First-principles data

- a Si dangling bond (backed by two C and one N) with added Cl near the interface of nitrided SiO2 on 4H-SiC(11-20), 0.7 Å into the 4H-SiC from interface 2: DFT-r2SCAN (remark: one site in one model; shallow levels aren't counted; a lower structure may be missing) energetically favored charge state across the whole 4H-SiC bandgap 0.00 e